Computed values

AlGaSSe2 (Cc) by vdW-DF3-opt2 (remark: doubtful: it includes the strain energy of another functional's geometry) → mixing energy relative to Ga2SSe2 and Al2SSe2 in the I41md structure 3.472 meV/atom